## (-111)-oriented monoclinic ZrO2 after surface hydroxylation (4.5 × 10¹⁴ OH/cm² in bridging sites), surface Zr atom (bonded to 8 O; 1.9 Å below the adsorbate-free surface's top heavy atom) beside intact adsorbed HCOOH, areal coverage of 0.75 per square nanometer
HSE06 ΔSCF on r2SCAN+rVV10 geometries results
remark: its lab check passed, but had no case like this; its calibration, in a metal, may not carry over; at best metastable, as a reacted form is lower; a bond of the surface opens; less sure for a transition metal in a compound
core-level Zr 3d5/2 binding energy (from the vacuum level of the adsorbate-free surface, calibrated to one measured line): 186.32 eV

## α-cristobalite SiO2(101) slab with single (Q3) silanols at a coverage of 4.9 nm⁻², Zr atom (in C7H11NZr; bonded to N and 5 C, and to 2 O of the surface) of the adsorbed product of the step O-Zr(C5H5)(NMe2)2* + H → O-Zr(C5H5)(NMe2)* + HNMe2 (earlier: ZrCp(NMe2)3 binds at O-H and loses NMe2 as HNMe2), areal coverage of 0.61 per square nanometer
PBEsol ΔSCF on r2SCAN+rVV10 geometries results
remark: its lab check passed, but had no case like this; its calibration, in a metal, may not carry over; the product may have lower forms; about the mean of a spin-split line; less sure for a transition metal in a compound
core-level Zr 3d5/2 binding energy (from the vacuum level of the adsorbate-free surface, calibrated to one measured line): 185.54 eV